Simulation summary

Q: What does HSE06 (partly with r²SCAN force constants) + T-matrix give for a Mo_C center in 4H-SiC (P6_3mc) (4H phase, hexagonal carbon site, charge state 0, Mo displaced on relaxation as in a vacancy-interstitial pair) (remark: not checked against measurements; from a small supercell, whose images affect the defect strongly)?
A: The lowest resonance frequency in phonon scattering from the phase shifts, including broad resonances is 5.3 THz.